Calculated properties

Formula  Space group  Case  Theory  Result
Rh2ZnO4  Fd-3m, cubic  temperature: 900, bands: hse06, carriers: electrons, doping: 19  phonons at Γ and the response to a field (r2SCAN)  static permittivity, as AMSET was given it 11.0; polar phonon's effective energy 60 meV
rock-salt PbTe  -  -  phonons at Γ and the response to a field (r2SCAN+rVV10)  static permittivity, as AMSET was given it 275.4; polar phonon's effective energy 15 meV
Zn3HgSb8  P21, monoclinic  temperature: 600, bands: hse06, carriers: electrons, doping: 19  phonons at Γ and the response to a field (r2SCAN+rVV10)  static permittivity, as AMSET was given it 15.1; polar phonon's effective energy 11 meV
Pb4CaSe5  I4/m, tetragonal  temperature: 600, bands: hse06, carriers: electrons, doping: 19  phonons at Γ and the response to a field (r2SCAN+rVV10)  static permittivity, as AMSET was given it 75.5; polar phonon's effective energy 19 meV
stibnite Sb2S3  Pnma  -  phonons at Γ and the response to a field (r2SCAN+rVV10)  static permittivity, as AMSET was given it 68.0; polar phonon's effective energy 25 meV
Tl2SrPbSi2Te6  P-31c  temperature: 600, bands: hse06, carriers: electrons, doping: 19  phonons at Γ and the response to a field (r2SCAN+rVV10)  static permittivity, as AMSET was given it 17.7; polar phonon's effective energy 12 meV
PbCdBaP2  R-3m, rhombohedral  temperature: 600, bands: hse06, carriers: holes, doping: 19  phonons at Γ and the response to a field (r2SCAN)  static permittivity, as AMSET was given it 19.4; polar phonon's effective energy 30 meV
LaIn3S6  P21/m  -  phonons at Γ and the response to a field (r2SCAN)  static permittivity, as AMSET was given it 20.9; polar phonon's effective energy 31 meV
Bi3LaSr3  P213, cubic  temperature: 600, bands: hse06, carriers: electrons, doping: 19  phonons at Γ and the response to a field (r2SCAN+rVV10)  static permittivity, as AMSET was given it 23.6; polar phonon's effective energy 15 meV
In4S3  Pnnm, orthorhombic  temperature: 600, bands: hse06, carriers: holes, doping: 19  phonons at Γ and the response to a field (r2SCAN+rVV10)  static permittivity, as AMSET was given it 24.9; polar phonon's effective energy 21 meV
GaBa3N3  P21/c, monoclinic  temperature: 900, bands: hse06, carriers: electrons, doping: 19  phonons at Γ and the response to a field (r2SCAN)  static permittivity, as AMSET was given it 30.2; polar phonon's effective energy 39 meV
Ga2NaCsSb8  Pmn21, orthorhombic  temperature: 600, bands: hse06, carriers: electrons, doping: 19  phonons at Γ and the response to a field (r2SCAN+rVV10)  static permittivity, as AMSET was given it 18.4; polar phonon's effective energy 9 meV
Rb2InGaTe4  I-42m  temperature: 600, bands: hse06, carriers: electrons, doping: 19  phonons at Γ and the response to a field (r2SCAN+rVV10)  static permittivity, as AMSET was given it 9.3; polar phonon's effective energy 18 meV
Se8S  C2, monoclinic  -  phonons at Γ and the response to a field (r2SCAN+rVV10)  static permittivity, as AMSET was given it 10.7; polar phonon's effective energy 18 meV
Pb4SrSe5  R-3m, rhombohedral  -  phonons at Γ and the response to a field (r2SCAN+rVV10)  static permittivity, as AMSET was given it 81.6; polar phonon's effective energy 19 meV
CuCsO  Pnma, orthorhombic  temperature: 600, bands: hse06, carriers: holes, doping: 19  phonons at Γ and the response to a field (r2SCAN+U)  static permittivity, as AMSET was given it 7.9; polar phonon's effective energy 17 meV
delafossite RhCuO2  -  temperature: 600, bands: hse06, carriers: holes, doping: 19  phonons at Γ and the response to a field (r2SCAN+U)  static permittivity, as AMSET was given it 10.3; polar phonon's effective energy 79 meV
BaNiC2  P41  temperature: 600, bands: hse06, carriers: electrons, doping: 19  phonons at Γ and the response to a field (r2SCAN+rVV10)  static permittivity, as AMSET was given it 15.7; polar phonon's effective energy 25 meV
As2Te3  P21/c, monoclinic  temperature: 300, bands: hse06, carriers: holes, doping: 19  phonons at Γ and the response to a field (r2SCAN+rVV10)  static permittivity, as AMSET was given it 17.1; polar phonon's effective energy 11 meV
PbSn2GeTe4  Pm  -  phonons at Γ and the response to a field (r2SCAN+rVV10)  static permittivity, as AMSET was given it 39.5; polar phonon's effective energy 13 meV
ScYTe2Se2  C2/c, monoclinic  temperature: 600, bands: hse06, carriers: electrons, doping: 19  phonons at Γ and the response to a field (r2SCAN)  static permittivity, as AMSET was given it 22.4; polar phonon's effective energy 22 meV
wurtzite GaSb  -  temperature: 900, carriers: electrons, doping: 19  r2SCAN  static permittivity, as AMSET was given it 15.4; polar phonon's effective energy 29 meV; longitudinal modulus, as AMSET was given it 99 GPa
KGeSb  Pnma, orthorhombic  -  phonons at Γ and the response to a field (r2SCAN+rVV10)  static permittivity, as AMSET was given it 8.9; polar phonon's effective energy 13 meV
rucklidgeite (Bi2PbTe4)  -  temperature: 600, bands: hse06, carriers: holes, doping: 19  phonons at Γ and the response to a field (r2SCAN+rVV10)  static permittivity, as AMSET was given it 88.0; polar phonon's effective energy 15 meV
kesterite-type ZnAg2GeSe4  -  temperature: 600, bands: hse06, carriers: electrons, doping: 19  phonons at Γ and the response to a field (r2SCAN)  static permittivity, as AMSET was given it 11.2; polar phonon's effective energy 21 meV
ZnCdHg2Te4  I-42m, tetragonal  temperature: 600, bands: hse06, carriers: holes, doping: 19  phonons at Γ and the response to a field (r2SCAN+rVV10)  static permittivity, as AMSET was given it 16.5; polar phonon's effective energy 12 meV
Se5S  P2/c, monoclinic  temperature: 600, bands: hse06, carriers: electrons, doping: 19  phonons at Γ and the response to a field (r2SCAN+rVV10)  static permittivity, as AMSET was given it 8.7; polar phonon's effective energy 15 meV
La3Ag3Bi4  I-43d  temperature: 900, bands: hse06, carriers: holes, doping: 19  phonons at Γ and the response to a field (r2SCAN)  static permittivity, as AMSET was given it 33.1; polar phonon's effective energy 12 meV
Sn5AlNa  P1, triclinic  temperature: 900, carriers: holes, doping: 19  phonons at Γ and the response to a field (r2SCAN+rVV10)  static permittivity, as AMSET was given it 19.6; polar phonon's effective energy 10 meV
AlTe  P63/mmc  temperature: 600, bands: hse06, carriers: holes, doping: 19  phonons at Γ and the response to a field (r2SCAN+rVV10)  static permittivity, as AMSET was given it 8.5; polar phonon's effective energy 36 meV
CuLuO3  Pnma, orthorhombic  -  phonons at Γ and the response to a field (r2SCAN+U)  static permittivity, as AMSET was given it 16.5; polar phonon's effective energy 44 meV
TaLiN2  R-3m, rhombohedral  temperature: 300, carriers: holes, doping: 19  phonons at Γ and the response to a field (r2SCAN+rVV10)  static permittivity, as AMSET was given it 238.4; polar phonon's effective energy 77 meV